First-principles data

## a-SiO2 (4.1 OH/nm²), reaction O-H* + Hf(NMe2)4 → O-Hf(NMe2)3* + HNMe2 (Hf(NMe2)4 = tetrakis(dimethylamido)hafnium) at a full inhibitor layer of trimethoxy(phenyl)silane (bound by SiPh(OMe)3 + H* → SiC8H11O2* + CH4O; 2.1 per nm²), less one molecule per cell,, in-plane cell area 1.45 nm²
r2SCAN+rVV10 results
remark: an unconfirmed saddle; one patch of a glass that a learned potential made; the reference layer relaxed to a lower form; the slab has a lower form
Bader charge of the reacting O atom at the transition state: -1.50 e
Bader charge of the reacting H atom at the transition state: 0.64 e
Bader charge of the reacting Hf atom at the transition state: 2.42 e
Bader charge of the reacting N atom at the transition state: -1.25 e

## a-HfO2 (6.7 OH/nm²), reaction O-H* + HfI4 → O-HfI3* + HI at a full inhibitor layer of acetylacetone (enol) (bound by Hacac + OH* → C5H7O2* + H2O; 3.3 per nm²), less one molecule per cell,, in-plane cell area 1.19 nm²
r2SCAN+rVV10 results
remark: an unconfirmed saddle; one patch of a glass that a learned potential made
Bader charge of the reacting O atom at the transition state: -1.26 e
Bader charge of the reacting H atom at the transition state: 0.09 e
Bader charge of the reacting Hf atom at the transition state: 2.38 e
Bader charge of the reacting I atom at the transition state: -0.06 e